1. amorphous InGaZnO₄ cooled from the melt at 270 K/ps, O atom (bonded to 1 In and 2 Ga; 3.45 Å from the defect) at interstitial H (charge +1; as a hydroxyl; nearest metals Zn at 2.6 Å, In at 2.6 Å, In at 2.7 Å, Ga at 3.4 Å and Ga at 3.4 Å): HSE06 on r²SCAN geometries (remark: such values missed their lab check; a learned potential made the glass) ¹⁷O quadrupolar coupling constant C_Q 5.17 MHz